Li2Ca5B2N6 [C2/m]; a learned potential, on a structure that the potential relaxed and DFT didn't; volume by a learned potential, on a structure that it relaxed and DFT didn't 13.60 Å³ per atom; formation energy by a learned potential, on a structure that it relaxed and DFT didn't -0.994 eV per atom; energy above rivals by a learned potential, on a structure that it relaxed and DFT didn't 88 meV per atom
K2ZnMnF6 [P4/mmm]; r2SCAN+U; swelling with the K, against the emptied crystal 44.0 %; mean voltage for removing all the K 4.91 V; mean binding energy of the K 4.91 eV per atom; energy above rivals with all the K removed 131 meV per atom; energy above rivals once emptied of K 131 meV per atom
CsTa(BO3)2 [R-3m]; r2SCAN meta-GGA; shear modulus 41 GPa; Young's modulus 102 GPa
Li2CrF4 [C2/m]; r2SCAN meta-GGA; net magnetic moment 0.00 μB per atom
YBr₃ [R-3]; HSE06+D3; calculated band gap 4.86 eV
wurtzite-derived CdGeN₂; HSE06 hybrid DFT; calculated least direct gap 2.31 eV
FeOCl·4H₂O [P4/m]; r2SCAN+rVV10; formation energy -1.08 eV per atom
FeB2O3F2 [Cm]; r2SCAN+U (remark: the magnetic order is undecided); largest atomic moment 3.44 μB; magnetisation 0.00 T; lead of parallel spins over the best other order 0.0 meV per magnetic atom
half-Heusler LiCdAs [F-43m]; r2SCAN meta-GGA; bulk modulus 52 GPa
rocksalt LiF; r2SCAN+rVV10; share of the positive part of the expansion at 300 K that modes with a negative Grüneisen parameter cancel, by r2SCAN 0.0 %
MnRh₂Be [P4/mmm]; DFT (PBE); net magnetic moment 0.00 μB per atom
MnPd₃S₄ [P-43n]; r2SCAN meta-GGA; formation energy -0.60 eV per atom